compound  system  theory  remark  result
aqueous oxidation of the Si-H bond of Si(OSiH3)3-H (a cluster model of silicon's native oxide) by H2O2 with HF  extra explicit H2O: 3, etchant: 1 M and preassociated, oxidation: multistep  PBE0-D3(BJ)/SMD//B3LYP-D4  this method missed its lab check  Gibbs energy barrier at 25 °C (largest rise from the reactants or any minimum reached first) 103.0 kJ/mol; log10 of the Eyring rate per bond in s⁻¹ (25 °C, 1 mol/L of preassociated etchant) -5.3
aqueous silicon–hydrogen bond oxidation in the Si(SiH3)2(OH)–H cluster model of Si with H2O2 as the oxidizer  3 extra explicit H2O, [etchant] = 1 M, one-step oxidation, not the lowest path found  r2SCAN-D4/SMD//B3LYP-D4  this method missed its lab check  Gibbs energy barrier at 25 °C (largest rise from the reactants or any minimum reached first) 84.9 kJ/mol